First-principles data

We ran r²SCAN on diffusion of the interstitial H along the Σ5 (210)[001] symmetric tilt grain boundary in diamond-cubic Si (charge 0) (remark: not checked against measurements) and found that its energy of the segregated defect minus that of the same defect in bulk Si is -0.41 eV.

We ran r²SCAN on the nearest metal to an H on metal at an O vacancy holding one H (charge -1; with two electrons trapped on metals) in amorphous InGaZnO_x (In/Ga/Zn molar ratio 1/1/4) (remark: such values missed their lab check; a learned potential made the glass; most sites may ionize in a larger cell; some sites include a lasting rearrangement of the glass; most sites are probably less stable than at charge +1) and found that its average magnitude of C_Q(⁷¹Ga) over 5 such Ga sites is 14.0 MHz, its magnitude of the weakest ⁷¹Ga NMR quadrupolar coupling C_Q among 5 such Ga sites is 7.1 MHz, its upper end of the range of unsigned ⁷¹Ga quadrupole couplings C_Q at 5 such gallium sites is 24.1 MHz and its site-to-site variation (1σ) in the magnitude of the ⁷¹Ga nuclear quadrupole coupling constant C_Q among 5 gallium sites is 6.2 MHz.

We ran ωB97M-V/SMD//B3LYP-D4 on the wet-chemical oxidation of the Ge-Si bond in SiGe (Ge(OH)<sub>3</sub>-SiH<sub>3</sub> cluster) by F⁻-containing aqueous H<sub>2</sub>O<sub>2</sub> (3 further explicit waters, etchant at 1 mol/L, its parts already together, multistep oxidation) (remark: this method missed its lab check; B3LYP-D4 and ωB97M-V disagree, so the saddle may be misplaced; ωB97M-V's barriers for Ge and SiGe are far above those from measured etch rates) and found that its Gibbs free energy barrier at 25 °C (largest rise from the reactants or any preceding minimum) is 89.3 kJ mol⁻¹ and its base-10 logarithm of the per-bond Eyring rate in s⁻¹ at 25 °C and a pre-associated etchant concentration of 1 mol L⁻¹ is -2.9.

We ran r2SCAN+rVV10//PBE0-D3(BJ) on the gas-phase reaction CH3C(CH3)NCHCH2 → CH3C(CH3)NH + C2H2 (remark: not checked against measurements) and found that its Δ<sub>r</sub>H(298 K) is 166.4 kJ mol⁻¹.

When a free-standing 1.12 nm thick (10-10) film of MoP (space group P-6m2) (8 atomic layers, unlike faces with the top one P-terminated, with 9.7 O atoms/nm² adsorbed in an ordered layer on the top face, 300 K, current along [1-210]) is calculated with PBEsol on rescaled r2SCAN geometries (remark: not checked against measurements), the ballistic Landauer conductance per width is 7.38 G₀/nm, the G<sub>ballistic</sub>/A is 0.514 ×10¹⁵ S/m², the area-normalized ballistic conductance relative to bulk is 0.819, the conductivity relative to bulk at the same constant relaxation time is 0.606 and the ballistic conductance relative to the clean film along the same crystal direction is 0.909.

We ran r²SCAN on Ni_i in a-SiCN:H ([H] = 21 at.%) (charge 0, mean over cells) (remark: not checked against measurements; the glass is a bond-switching model; the guest binds to a flaw of the glass in some cells) and found that its diffusion barrier for 10 Å of travel starting at the global-minimum site is 2.34 eV.

We ran r2SCAN+rVV10 on the etch step SF4(g) → F (on 3 Mo) + SF3 (near the surface, with no covalent bond to it) (SF4 breaking its S-F bond) on MoS<sub>2</sub> monolayer in which one upper S atom in 16 is vacant (1.40 nm² cell) (remark: charges from the smooth valence density) and found that its partial charge (Bader) on the reacting sulfur at the transition state is 2.50 e and its partial charge (Bader) on the reacting fluorine at the transition state is -0.72 e.

When an O atom (bonded to 2 In and 2 Ga; 3.61 Å from the defect) at an O vacancy (charge 0; the missing O was bonded to 2 In and 2 Ga; nearest metals In at 1.8 Å, Ga at 1.8 Å, In at 2.1 Å, Ga at 2.3 Å and Ga at 3.7 Å) in amorphous In-Ga-O with In:Ga = 2:1 is calculated with HSE06 on r2SCAN geometries (remark: such values missed their lab check; a learned potential made the glass; the sign means little, as η is near 1), the ¹⁷O quadrupole coupling C_Q (eQV_zz/h) is 3.96 MHz.

We ran PBEsol on r2SCAN geometries on Na migration by the vacancy mechanism in HfB2 (space group P6/mmm) (on Hf's site, paired with a vacancy of Hf) (remark: the same calculation in r2SCAN missed its lab check; may not be converged with the cell's size) and found that its activation energy of diffusion at a fixed vacancy concentration is 6.11 eV.

When the nearest metal to an H on metal at an O vacancy holding one H (charge +1) in amorphous InGaZnO_x (In/Ga/Zn molar ratio 5/1/6) is calculated with HSE06 ΔSCF on r2SCAN geometries (remark: not checked against measurements; a learned potential made the glass; without the cell's charged background, about 0.2 eV higher per unit of positive charge; some sites include a lasting rearrangement of the glass), the average In 3d binding energy shift for 7 sites occupied by In, with respect to the In average in the defect-free film is 0.18 eV, the minimum In 3d core-level shift (CLS) across 7 In sites, referenced to the mean In binding energy in the defect-free film is 0.01 eV, the XPS binding-energy shift of In 3d from the indium average in the defect-free film (highest value among 7 sites where the probed atom is In) is 0.34 eV, the average Zn 2p binding energy shift for 8 sites occupied by Zn, with respect to the Zn average in the defect-free film is 0.26 eV, the minimum Zn 2p core-level shift (CLS) across 8 Zn sites, referenced to the mean Zn binding energy in the defect-free film is 0.05 eV and the XPS binding-energy shift of Zn 2p from the zinc average in the defect-free film (highest value among 8 sites where the probed atom is Zn) is 0.42 eV.

We ran r²SCAN on an extra Sb atom in amorphous TaC (relaxed from the largest voids, mean over sites) (remark: not checked against measurements; a learned potential made the glass; the glass settled further at some sites) and found that its E<sub>sol</sub> vs. bulk Sb is 1.82 eV.

When an O atom (bonded to 1 In, 1 Ga and 2 Zn; 3.56 Å from the defect) at interstitial H (charge -1; as a hydroxyl; nearest metals Zn at 2.4 Å, In at 2.6 Å, In at 2.7 Å, Ga at 2.9 Å and Zn at 2.9 Å) in amorphous In-Ga-Zn oxide (In:Ga:Zn = 1:1:2) is calculated with r²SCAN (remark: not checked against measurements; a learned potential made the glass; it may ionize in a larger cell; metals trap two of the electrons, and in HSE06 such forms are almost never as stable as charge +1; includes a lasting rearrangement of the glass; without the cell's charged background, about 0.2 eV higher per unit of positive charge; with the core hole its sign may differ), the initial-state chemical shift of the O 1s binding energy from its mean in the defect-free film is 0.45 eV and the change in the atom's initial-state O 1s binding energy on introducing the defect is 0.01 eV.

We ran HSE on an O vacancy in the interfacial region of orthorhombic Hf<sub>0.5</sub>Zr<sub>0.5</sub>O<sub>2</sub>(100) on amorphous Al<sub>2</sub>O<sub>3</sub> (3.3 Å into the orthorhombic Hf0.5Zr0.5O2 from interface 1, at a site bonded to 1 Hf + 2 Zr) (remark: one site in one model; shallow levels aren't counted) and found that its q<sub>stable</sub> at E<sub>F</sub> = E<sub>VBM</sub> of orthorhombic Hf<sub>0.5</sub>Zr<sub>0.5</sub>O<sub>2</sub> is 2 e and its most stable charge state for E<sub>F</sub> at the conduction band minimum of orthorhombic Hf<sub>0.5</sub>Zr<sub>0.5</sub>O<sub>2</sub> is -2 e.

When interstitial O near the Si(110)/SiO<sub>2</sub> interface (1.2 Å into the Si from interface 2, bonded to 2 Si at charge 0, bonded to 2 Si at charge -2) is calculated with HSE (remark: one site in one model; its rebonding leaves an atom further out short of a bond; a charge may be bound only by the small cell; this method missed its lab check), the Fermi contact coupling of 29Si at the atom carrying the most spin, charge state -1 is -259.5 MHz.

When a C atom (in a molecule with no bond to the surface; bonded to H and 2 C; one of 2 alike) of intact adsorbed pyrrole on adsorbate-free Cu (111) facet (coverage 1.14 per nm²) is calculated with RPBE ΔSCF on r2SCAN+rVV10 geometries (remark: its lab check passed, but had no case like this; a charge-transfer final state, so the main line may lie higher), the C 1s core-level binding energy (CLBE, Fermi-level reference, aligned to one measured peak) is 284.58 eV.

We ran rev-vdW-DF2 on an ordered monolayer of the sulfonic acid C18H38O3S (R-SO3H → RSO3* + H*, R = octadecyl, H* on a surface anion) on pristine (001) facet of monoclinic-phase ZrO<sub>2</sub> (3.73 molecules per nm², 1 per cell) (remark: this kind of calculation missed its lab check; such changes were mostly too negative; the surface may rebuild to a lower form) and found that its work function change upon coating (vacuum level shift, no band bending) is -0.93 eV.